DFT results

AlN(101̄0) terminated by one F per top Al and one H per top N, with 4.3 N/nm² substituted by 3 F apiece, 0.93 nm² slab cell by HSE06//r2SCAN+rVV10 (remark: a rebuilt layer, which a real surface needn't reach) => vacuum potential energy step change from the unmodified surface, relative to the deep-slab potential 0.27 eV
initially bare In0.5Ga0.5As(110), after adsorbing 12.3 Cl per nm², 1.46 nm² cell by rev-vdW-DF2//r2SCAN+rVV10 (remark: a rebuilt layer, which a real surface needn't reach; r2SCAN+rVV10 missed its lab check on level shifts; the alloy is an ordered stand-in) => vacuum potential energy step change from the unmodified surface, relative to the deep-slab potential 1.58 eV
fluorinated bixbyite Y2O3(111), with 3.1 bridging F per nm², after adsorbing 1.0 HF per nm², 1.94 nm² cell by HSE06//r2SCAN+rVV10 => vacuum potential energy step change from the unmodified surface, relative to the deep-slab potential -0.31 eV
Ge(110) whose top Ge atoms each carry one H, after 4.4 O per nm² have adsorbed, 1.36 nm² slab cell by rev-vdW-DF2//r2SCAN+rVV10 (remark: r2SCAN+rVV10 missed its lab check on level shifts) => vacuum potential energy step change from the unmodified surface, relative to the deep-slab potential 0.79 eV